Compound  Space group  System  Method  Remark  Result
magnesium cadmium zinc oxide Mg₂CdZn₄O₇  Cm  neutral F interstitial defect, 28-atom simulation cell  DFT-r2SCAN  -  net spin moment of the cell 0.980 μB; largest spin moment on one atom 0.167 μB
Y-Zr-Zn compound YZrZn  Cmcm  neutral native Zr interstitial, vs. pure elements, 36 atoms/cell  DFT-PBEsol  -  formation energy 2.7 eV
Zr-Ni-Zn-Al compound Zr₂Ni₄ZnAl  P-3m1  -  DFT-HSE06  -  density of states within about 0.2 eV of the Fermi level 0.555 states/eV per atom
Mg₂Al₂Se₃Te₂  P-3m1  freestanding sheet, number of layers: 2  HSE06+D3  -  calculated band gap 2.7 eV
Co2NiAl  I-4m2  (100) surface, 9.1 Å film  mBEEF  doubtful: it includes the strain energy of another functional's geometry  surface energy 2.1 J/m2
IrPt  P4/nmm  (100) surface, 5.5 Å film  vdW-DF  -  calculated band gap 0.0 eV
SrAs₂O₆  P6₃/mcm  (10-11) facet, 5.9-Å-thick slab  HSE03  -  calculated smallest direct gap 4.790 eV
Ag6Zn6Sn  C2/m  Cd substituting for Ag (site 3 of 3), 1 in 12  DFT-r2SCAN  doubtful: the cells may differ in a second way, such as a distortion that only some of them made, so their differences needn't come from the stated change  lattice constant a 10.99 Å; lattice constant b 8.801 Å; lattice constant c 5.085 Å; mean distance from the doped site to its 14 nearest neighbours 3.051 Å; change in volume per atom 1.239 %
niobium vanadium sulfide NbVS₄  C2/m  -  PBEsol+DMFT  -  largest lasting moment of a d shell in the paramagnet 0.715 μB; largest instantaneous moment of a d shell 1.883 μB; mass enhancement of the quasiparticles 1.533
SnGeSi₆  Pmm2  In atom occupying a Ge lattice site, substitution level 1/4  DFT-HSE06  -  calculated widest gap near the Fermi level 0.340 eV; calculated gap between filled and empty levels 0.000 eV
A15 V3Pd  Pm-3n  Zn substituting for V, 16.7% Zn  DFT-HSE06  -  density of states within about 0.4 eV of the Fermi level 0.645 states/eV per atom
CaAgCu4  F-43m  Hf substituting for Ca, 1 in 4  r2SCAN+SOC  -  substitution energy -0.1 eV